PBE0-D3(BJ)//ωB97X-D3(BJ) predicts that electron-impact cracking of SbFCl gas to SbF⁺ + Cl + 2e⁻ (remark: not checked against measurements) has a thermochemical threshold at 0 K of 12.03 eV.
CCSD(T)//ωB97X-D3(BJ) gives electron-impact cracking of WSCl2 gas to WSCl⁺ + Cl + 2e⁻ (remark: not checked against measurements; a ground state's spin is unsure) a thermochemical threshold at 0 K of 12.73 eV.
r2SCAN-D4//ωB97X-D3(BJ) gives electron-impact cracking of CH3CCl3 gas to CH3CCl2⁺ + Cl + 2e⁻ (parent molecule: 1,1,1-trichloroethane) a thermochemical threshold at 0 K of 10.60 eV.
ωB97M-V//ωB97X-D3(BJ) predicts that the process POBr(g) + e⁻ → PO(g) + Br⁺(g) + 2e⁻ (remark: not checked against measurements) has a thermochemical threshold at 0 K of 14.76 eV.
ωB97M-V//ωB97X-D3(BJ) gives the gas-phase ion-pair formation e⁻ + Zn(Me-amd) → Zn⁺ + Me-amd⁻ + e⁻ (Me-amd: N,N'-dimethylacetamidinato) (remark: not checked against measurements) a thermochemical threshold at 0 K of 8.87 eV.
PBE0-D3(BJ)//ωB97X-D3(BJ) gives the gas-phase dissociative ionization e⁻ + As(NMe2)2 → As(NMe2) + NMe2⁺ + 2 e⁻ (remark: not checked against measurements; a ground state's spin is unsure; the ion is taken intact, though it has a lower isomer) a thermochemical threshold at 0 K of 10.95 eV.
ωB97M-V//ωB97X-D3(BJ) predicts that the gas-phase dissociative electron attachment e⁻ + Ga(CH2Ph)Cl2 → Ga(CH2Ph)Cl + Cl⁻ (remark: not checked against measurements) has a thermochemical threshold at 0 K of 0.70 eV.
PBE0-D3(BJ)//ωB97X-D3(BJ) gives the gas-phase dissociative ionization e⁻ + Co(acac) → Co + acac⁺ (rearranged) + 2 e⁻ (acac: acetylacetonato) (remark: not checked against measurements) a thermochemical threshold at 0 K of 12.03 eV.
PBE0-D3(BJ)//ωB97X-D3(BJ) gives the gas-phase dissociative electron attachment e⁻ + SO(OH) → S(OH) + O⁻ (remark: not checked against measurements) a thermochemical threshold at 0 K of 3.59 eV.
CCSD(T)//ωB97X-D3(BJ) gives dissociative electron attachment to gas-phase MoO2I2 yielding I⁻ and MoO2I (remark: not checked against measurements; some of this molecule's thresholds have a large triples correction) a thermochemical threshold at 0 K of -0.07 eV.
r2SCAN-D4//ωB97X-D3(BJ) predicts that the gas-phase dissociative electron attachment e⁻ + CF3OCF=CF2 → CF3OCCF2 + F⁻ (parent molecule: perfluoro(methyl vinyl ether)) (remark: not checked against measurements) has a thermochemical threshold at 0 K of 1.84 eV.
PBE0-D3(BJ)//ωB97X-D3(BJ) gives the gas-phase dissociative ionization e⁻ + SiMe3(iBu) → SiMe2(iBu)⁺ + CH3 + 2 e⁻ (remark: not checked against measurements) a thermochemical threshold at 0 K of 9.70 eV.
B2GP-PLYP-D3(BJ)//ωB97X-D3(BJ) predicts that the gas-phase ion-pair formation e⁻ + InMe3(NHMe2) → InMe2(NHMe2)⁺ + CH3⁻ + e⁻ (remark: not checked against measurements) has a thermochemical threshold at 0 K of 7.72 eV.
ωB97M-V//ωB97X-D3(BJ) predicts that the gas-phase ion-pair formation e⁻ + Ni(CO)3(OH2) → Ni(CO)2(OH2)⁻ (as loosely held pieces) + CO⁺ + e⁻ (remark: not checked against measurements; the double hybrid and the other functionals disagree) has a thermochemical threshold at 0 K of 14.78 eV.
r2SCAN-D4//ωB97X-D3(BJ) gives the gas-phase dissociative electron attachment e⁻ + FeCl(CO)4 → Fe(CO)4⁻ + Cl (remark: not checked against measurements) a thermochemical threshold at 0 K of 0.49 eV.
ωB97M-V//ωB97X-D3(BJ) gives the gas-phase dissociative ionization e⁻ + dmbd → CH3C(CH2)C(CH)CH3⁺ (rearranged) + H + 2 e⁻ (parent molecule: 2,3-dimethyl-1,3-butadiene) a thermochemical threshold at 0 K of 10.82 eV.
CCSD(T)//ωB97X-D3(BJ) predicts that the gas-phase dissociative ionization e⁻ + ZnMe(NHMe) → Zn(NHMe)⁺ + CH3 + 2 e⁻ (remark: not checked against measurements; a ground state's spin is unsure; spin-contaminated) has a thermochemical threshold at 0 K of 11.07 eV.
r2SCAN-D4//ωB97X-D3(BJ) predicts that the gas-phase dissociative electron attachment e⁻ + CH2=NH → CH2⁻ + NH (parent molecule: methanimine) (remark: not checked against measurements) has a thermochemical threshold at 0 K of 5.78 eV.
PBE0-D3(BJ)//ωB97X-D3(BJ) predicts that the gas-phase dissociative electron attachment e⁻ + Hf(CH2tBu)Cl3 → HfCl3⁻ + CH2tBu (remark: not checked against measurements) has a thermochemical threshold at 0 K of 2.00 eV.
ωB97M-V//ωB97X-D3(BJ) predicts that the gas-phase dissociative ionization e⁻ + Sr(C5Me5)2 → Sr(C5Me5)⁺ + C5Me5 + 2 e⁻ (remark: not checked against measurements) has a thermochemical threshold at 0 K of 8.04 eV.
PBE0-D3(BJ)//ωB97X-D3(BJ) predicts that the gas-phase dissociative electron attachment e⁻ + CrCp2 → CrCp + Cp⁻ (remark: not checked against measurements) has a thermochemical threshold at 0 K of 1.98 eV.
r2SCAN-D4//ωB97X-D3(BJ) predicts that the gas-phase dissociative ionization e⁻ + ZrEtCl2 → ZrEtCl + Cl⁺ + 2 e⁻ (remark: not checked against measurements; a ground state's spin is unsure) has a thermochemical threshold at 0 K of 18.39 eV.
PBE0-D3(BJ)//ωB97X-D3(BJ) gives the process GeCl(OH)3(g) + e⁻ → Ge(OH)3(g) + Cl⁺(g) + 2e⁻ (remark: not checked against measurements) a thermochemical threshold at 0 K of 17.03 eV.
r2SCAN-D4//ωB97X-D3(BJ) predicts that the gas-phase dissociative ionization e⁻ + CoCp(N2) → CoCp + N2⁺ + 2 e⁻ (remark: not checked against measurements) has a thermochemical threshold at 0 K of 17.14 eV.
B2GP-PLYP-D3(BJ)//ωB97X-D3(BJ) predicts that the gas-phase dissociative ionization e⁻ + PH2(OH) → PH2 + OH⁺ + 2 e⁻ (remark: not checked against measurements) has a thermochemical threshold at 0 K of 16.63 eV.
r2SCAN-D4//ωB97X-D3(BJ) gives the gas-phase ion-pair formation e⁻ + Pd(allyl) → Pd⁺ + allyl⁻ + e⁻ (remark: not checked against measurements) a thermochemical threshold at 0 K of 9.96 eV.
CCSD(T)//ωB97X-D3(BJ) gives electron-attachment-induced fragmentation of gaseous Nb(SH) into SH⁻ and a neutral niobium atom (remark: not checked against measurements) a thermochemical threshold at 0 K of 1.32 eV.
ωB97M-V//ωB97X-D3(BJ) predicts that the gas-phase dissociative ionization e⁻ + InMe3(NH3) → InMe3⁺ + NH3 + 2 e⁻ (remark: not checked against measurements) has a thermochemical threshold at 0 K of 8.69 eV.
CCSD(T)//ωB97X-D3(BJ) predicts that the gas-phase dissociative ionization e⁻ + MoMeF3 → MoMeF2 + F⁺ + 2 e⁻ (remark: not checked against measurements) has a thermochemical threshold at 0 K of 22.38 eV.
r2SCAN-D4//ωB97X-D3(BJ) predicts that the gas-phase dissociative ionization e⁻ + AlMe3(C2H4) → AlMe3⁺ + C2H4 + 2 e⁻ (remark: not checked against measurements) has a thermochemical threshold at 0 K of 8.99 eV.
ωB97M-V//ωB97X-D3(BJ) predicts that the gas-phase ion-pair formation e⁻ + AlCl2(StBu) → AlCl(StBu)⁺ (rearranged) + Cl⁻ + e⁻ (remark: not checked against measurements) has a thermochemical threshold at 0 K of 7.98 eV.
r2SCAN-D4//ωB97X-D3(BJ) gives MnO⁻ formation by electron attachment to gas-phase MnOCl with loss of a neutral chlorine atom (remark: not checked against measurements) a thermochemical threshold at 0 K of 2.44 eV.